Within PBEsol+D3, orthorhombic InGa3PSb3 [Amm2] is found to have a DOS near E_F (about ±0.2 eV) of 0.083 states/eV per atom.

tetragonal TaGeP [P4/nmm] was studied in r2SCAN meta-GGA, where its a-axis lattice constant equals 3.504 angstrom, its c-axis length equals 7.771 angstrom, its density ρ equals 9.905 g/cc and its average nearest-neighbor distance equals 2.564 angstrom.